Calculated properties

According to r²SCAN, Ni2ZrSi2 (I4/mmm, no. 139) has a free-carrier plasma frequency of 5.37 eV, a square root of the mean-square Fermi velocity of 5.42 ×10⁵ m/s, a resistivity–mean free path product (ρλ) of 9.68 ×10⁻¹⁶ Ω m², a minimum unscreened plasma frequency of 4.69 eV, a ħω_p (max) of 6.51 eV and a resistivity–mean free path product along the best axis of 7.22 ×10⁻¹⁶ Ω m². At the r²SCAN level, Ru3MgLa2Sr2O12 (P1, no. 1) shows a free-carrier plasma frequency of 0.36 eV, a square root of the mean-square Fermi velocity of 1.29 ×10⁵ m/s, a resistivity–mean free path product (ρλ) of 558 ×10⁻¹⁶ Ω m², a minimum unscreened plasma frequency of 0.17 eV, a ħω_p (max) of 0.56 eV and a resistivity–mean free path product along the best axis of 241 ×10⁻¹⁶ Ω m². According to r²SCAN, Y3NiCu3 (C2/m) has a free-carrier plasma frequency of 3.11 eV, a square root of the mean-square Fermi velocity of 3.50 ×10⁵ m/s, a resistivity–mean free path product (ρλ) of 19.3 ×10⁻¹⁶ Ω m², a minimum unscreened plasma frequency of 2.50 eV, a ħω_p (max) of 3.91 eV and a resistivity–mean free path product along the best axis of 12.7 ×10⁻¹⁶ Ω m². At the r²SCAN level, Zn5CuPd4 (P4/mmm, no. 123) shows a free-carrier plasma frequency of 6.79 eV, a square root of the mean-square Fermi velocity of 10.1 ×10⁵ m/s, a resistivity–mean free path product (ρλ) of 11.3 ×10⁻¹⁶ Ω m², a minimum unscreened plasma frequency of 6.36 eV, a ħω_p (max) of 7.58 eV and a resistivity–mean free path product along the best axis of 9.82 ×10⁻¹⁶ Ω m². At the r²SCAN level, Ta3Co (Pm-3n) shows a free-carrier plasma frequency of 3.06 eV, a square root of the mean-square Fermi velocity of 3.41 ×10⁵ m/s and a resistivity–mean free path product (ρλ) of 19.1 ×10⁻¹⁶ Ω m². According to r²SCAN, Ti4MgS8 (C2/m, no. 12) has a free-carrier plasma frequency of 2.76 eV, a square root of the mean-square Fermi velocity of 3.45 ×10⁵ m/s, a resistivity–mean free path product (ρλ) of 23.2 ×10⁻¹⁶ Ω m², a minimum unscreened plasma frequency of 0.87 eV, a ħω_p (max) of 3.40 eV and a resistivity–mean free path product along the best axis of 15.3 ×10⁻¹⁶ Ω m². At the r²SCAN level, AlFe8Ti3 (P3m1, no. 156) shows a free-carrier plasma frequency of 2.70 eV, a square root of the mean-square Fermi velocity of 2.58 ×10⁵ m/s, a resistivity–mean free path product (ρλ) of 18.7 ×10⁻¹⁶ Ω m², a minimum unscreened plasma frequency of 2.60 eV, a ħω_p (max) of 2.89 eV and a resistivity–mean free path product along the best axis of 15.7 ×10⁻¹⁶ Ω m². According to r²SCAN, La4Rh2In5 (P2/m) has a free-carrier plasma frequency of 3.34 eV, a square root of the mean-square Fermi velocity of 4.56 ×10⁵ m/s, a resistivity–mean free path product (ρλ) of 21.4 ×10⁻¹⁶ Ω m², a minimum unscreened plasma frequency of 2.89 eV, a ħω_p (max) of 4.06 eV and a resistivity–mean free path product along the best axis of 15.2 ×10⁻¹⁶ Ω m². At the r²SCAN level, Mn4ZrB2 (Cmmm, no. 65) shows a free-carrier plasma frequency of 3.17 eV, a square root of the mean-square Fermi velocity of 3.40 ×10⁵ m/s, a resistivity–mean free path product (ρλ) of 17.9 ×10⁻¹⁶ Ω m², a minimum unscreened plasma frequency of 1.64 eV, a ħω_p (max) of 4.08 eV and a resistivity–mean free path product along the best axis of 10.5 ×10⁻¹⁶ Ω m². At the r²SCAN level, ZnIrRhSi (F-43m, no. 216) shows a free-carrier plasma frequency of 5.19 eV, a square root of the mean-square Fermi velocity of 5.62 ×10⁵ m/s and a resistivity–mean free path product (ρλ) of 14.2 ×10⁻¹⁶ Ω m². According to r²SCAN, Y2Ni3GaSn4 (P-4m2) has a free-carrier plasma frequency of 3.99 eV, a square root of the mean-square Fermi velocity of 5.76 ×10⁵ m/s, a resistivity–mean free path product (ρλ) of 18.7 ×10⁻¹⁶ Ω m², a minimum unscreened plasma frequency of 2.77 eV, a ħω_p (max) of 4.47 eV and a resistivity–mean free path product along the best axis of 15.2 ×10⁻¹⁶ Ω m². At the r²SCAN level, ZnCu3Y4 (Pmmm, no. 47) shows a free-carrier plasma frequency of 4.13 eV, a square root of the mean-square Fermi velocity of 5.01 ×10⁵ m/s, a resistivity–mean free path product (ρλ) of 15.2 ×10⁻¹⁶ Ω m², a minimum unscreened plasma frequency of 3.83 eV, a ħω_p (max) of 4.58 eV and a resistivity–mean free path product along the best axis of 12.1 ×10⁻¹⁶ Ω m². At the r²SCAN level, LaPd5InP2 (P4/mmm) shows a free-carrier plasma frequency of 4.15 eV, a square root of the mean-square Fermi velocity of 4.95 ×10⁵ m/s, a resistivity–mean free path product (ρλ) of 15.0 ×10⁻¹⁶ Ω m², a minimum unscreened plasma frequency of 4.09 eV, a ħω_p (max) of 4.19 eV and a resistivity–mean free path product along the best axis of 14.9 ×10⁻¹⁶ Ω m². According to r2SCAN+rVV10, RuMnSb6 (C2/m, no. 12) has a free-carrier plasma frequency of 0.79 eV, a square root of the mean-square Fermi velocity of 4.20 ×10⁵ m/s, a resistivity–mean free path product (ρλ) of 366 ×10⁻¹⁶ Ω m², a minimum unscreened plasma frequency of 0.76 eV, a ħω_p (max) of 0.83 eV and a resistivity–mean free path product along the best axis of 326 ×10⁻¹⁶ Ω m². According to r²SCAN, Ti4Hf2Ge3N3 (C2/c, no. 15) has a free-carrier plasma frequency of 4.13 eV, a square root of the mean-square Fermi velocity of 4.25 ×10⁵ m/s, a resistivity–mean free path product (ρλ) of 13.3 ×10⁻¹⁶ Ω m², a minimum unscreened plasma frequency of 2.72 eV, a ħω_p (max) of 4.78 eV and a resistivity–mean free path product along the best axis of 10.4 ×10⁻¹⁶ Ω m². At the r²SCAN level, Fe2IrGa (P4/mmm) shows a free-carrier plasma frequency of 4.88 eV, a square root of the mean-square Fermi velocity of 5.04 ×10⁵ m/s, a resistivity–mean free path product (ρλ) of 11.9 ×10⁻¹⁶ Ω m², a minimum unscreened plasma frequency of 3.80 eV, a ħω_p (max) of 5.34 eV and a resistivity–mean free path product along the best axis of 11.1 ×10⁻¹⁶ Ω m². According to r²SCAN, Cu2Yb (Imma, no. 74) has a free-carrier plasma frequency of 3.81 eV, a square root of the mean-square Fermi velocity of 4.14 ×10⁵ m/s, a resistivity–mean free path product (ρλ) of 14.8 ×10⁻¹⁶ Ω m², a minimum unscreened plasma frequency of 3.59 eV, a ħω_p (max) of 4.18 eV and a resistivity–mean free path product along the best axis of 12.1 ×10⁻¹⁶ Ω m². At the r²SCAN level, Sc6HfIn5 (Immm) shows a free-carrier plasma frequency of 1.95 eV, a square root of the mean-square Fermi velocity of 2.19 ×10⁵ m/s, a resistivity–mean free path product (ρλ) of 31.0 ×10⁻¹⁶ Ω m², a minimum unscreened plasma frequency of 1.72 eV, a ħω_p (max) of 2.27 eV and a resistivity–mean free path product along the best axis of 24.2 ×10⁻¹⁶ Ω m². According to r²SCAN, Ag2Pd4Ba (I4/mmm, no. 139) has a free-carrier plasma frequency of 3.45 eV, a square root of the mean-square Fermi velocity of 4.96 ×10⁵ m/s, a resistivity–mean free path product (ρλ) of 21.8 ×10⁻¹⁶ Ω m², a minimum unscreened plasma frequency of 3.30 eV, a ħω_p (max) of 3.73 eV and a resistivity–mean free path product along the best axis of 18.5 ×10⁻¹⁶ Ω m². According to r²SCAN, TiPdIn2 (Cmcm) has a free-carrier plasma frequency of 2.53 eV, a square root of the mean-square Fermi velocity of 3.74 ×10⁵ m/s, a resistivity–mean free path product (ρλ) of 30.8 ×10⁻¹⁶ Ω m², a minimum unscreened plasma frequency of 1.55 eV, a ħω_p (max) of 2.93 eV and a resistivity–mean free path product along the best axis of 23.9 ×10⁻¹⁶ Ω m². According to r²SCAN, Sn12Zn4Ba (Im-3, no. 204) has a free-carrier plasma frequency of 3.69 eV, a square root of the mean-square Fermi velocity of 6.09 ×10⁵ m/s and a resistivity–mean free path product (ρλ) of 24.3 ×10⁻¹⁶ Ω m². According to r²SCAN, AlCu4Ti (Cmmm, no. 65) has a free-carrier plasma frequency of 3.66 eV, a square root of the mean-square Fermi velocity of 4.58 ×10⁵ m/s, a resistivity–mean free path product (ρλ) of 18.3 ×10⁻¹⁶ Ω m², a minimum unscreened plasma frequency of 2.99 eV, a ħω_p (max) of 3.99 eV and a resistivity–mean free path product along the best axis of 15.6 ×10⁻¹⁶ Ω m². At the r²SCAN level, CuIrCa4 (C2/c, no. 15) shows a free-carrier plasma frequency of 2.62 eV, a square root of the mean-square Fermi velocity of 3.71 ×10⁵ m/s, a resistivity–mean free path product (ρλ) of 28.3 ×10⁻¹⁶ Ω m², a minimum unscreened plasma frequency of 2.37 eV, a ħω_p (max) of 3.05 eV and a resistivity–mean free path product along the best axis of 21.4 ×10⁻¹⁶ Ω m². At the r²SCAN level, AlCrRh2 (P4/mmm, no. 123) shows a free-carrier plasma frequency of 3.19 eV, a square root of the mean-square Fermi velocity of 3.28 ×10⁵ m/s, a resistivity–mean free path product (ρλ) of 16.4 ×10⁻¹⁶ Ω m², a minimum unscreened plasma frequency of 3.08 eV, a ħω_p (max) of 3.42 eV and a resistivity–mean free path product along the best axis of 14.9 ×10⁻¹⁶ Ω m².